Calculated properties

* CuTaO3 [C2/m]: r2SCAN+U shear modulus μ 31 GPa, elastic modulus (E) 80 GPa
* P42/mnm IrO2(110) on P-3m1 MgI2(0001): r2SCAN+rVV10 with HSE06 band edges (remark: this method failed a lab check: a barrier's change between two metals on one substrate) electron Schottky barrier 2.46 eV, hole Schottky barrier 1.67 eV
* C2/m CuAl(10-1) on P63mc AlN(10-10): r2SCAN+rVV10 with HSE06 band edges (remark: this method failed a lab check: a barrier's change between two metals on one substrate) electron Schottky barrier 2.80 eV, hole Schottky barrier 2.85 eV
* Re(0001) on MoC(10−10) (tungsten carbide structure): r2SCAN+rVV10 W_sep 5.63 J/m^2, work of adhesion (capped at twice the metal surface energy) 5.63 J/m^2, Young–Dupré contact angle 40.9 degrees, interfacial distance 1.55 Å
* TaN (10-11) [P-62m]/orthorhombic AlGaN2 (100) [wurtzite (11-20)]: r2SCAN+rVV10 (remark: this method failed a lab check: work of separation) W_sep 2.39 J/m^2
* cubic RbBr (110)/cubic ZnTe (110): r2SCAN+rVV10 W_sep 0.216 J/m^2, shortest nearest-neighbor distance across the interface 2.46 Å, interface dipole potential -1.04 eV
* orthorhombic Sr2Ta2O7 (010)/monoclinic ZrMo2O8 (001): r2SCAN+rVV10 W_sep 1.00 J/m^2, shortest nearest-neighbor distance across the interface 2.13 Å, interface dipole potential -0.889 eV
* trigonal SrMg2N2 (0001) covered by cubic Au (111): r2SCAN+rVV10 with HSE06 band edges (remark: this method failed a lab check: a barrier's change between two metals on one substrate) electron Schottky barrier 1.90 eV, hole Schottky barrier 1.05 eV
* Fm-3m LaH2(110) on Fm-3m MgO(100), fit 2: r2SCAN+rVV10 with HSE06 band edges (remark: this method failed a lab check: a barrier's change between two metals on one substrate) electron Schottky barrier 2.18 eV, hole Schottky barrier 4.51 eV
* Fm-3m CaF2(111) on P63/mmc BaAgSb(10-10): r2SCAN+rVV10 with HSE06 band edges valence band offset (CaF2 relative to BaAgSb) -6.50 eV, conduction band offset (CaF2 relative to BaAgSb) 2.64 eV
* bilayer with PtS2 on top of HfSe2: HSE06 with r2SCAN's spin-orbit shift computed energy gap of HfSe2 1.13 eV, computed energy gap of PtS2 2.62 eV
* TiO2 (100) [P4_2/mnm] covered by hexagonal NbN (10-10): r2SCAN+rVV10 with HSE06 band edges (remark: this method failed a lab check: a barrier's change between two metals on one substrate) electron Schottky barrier 1.29 eV, hole Schottky barrier 2.08 eV
* Al28Ta3O45 [P321]: r²SCAN net magnetization 0.00 μ_B/atom
* cubic V3Sn (111)/hexagonal BeO (10-10): r2SCAN+rVV10 shortest nearest-neighbor distance across the interface 2.00 Å, interface dipole potential 0.726 eV
* film of cubic BaF2 (111) on cubic PbF2 (111): r2SCAN+rVV10 with HSE06 band edges valence band offset (BaF2 relative to PbF2) -2.18 eV, conduction band offset (BaF2 relative to PbF2) 1.22 eV
* film of cubic LiF (100) on orthorhombic Cs2S3 (010): r2SCAN+rVV10 with HSE06 band edges valence band offset (LiF relative to Cs2S3) -4.91 eV, conduction band offset (LiF relative to Cs2S3) 4.52 eV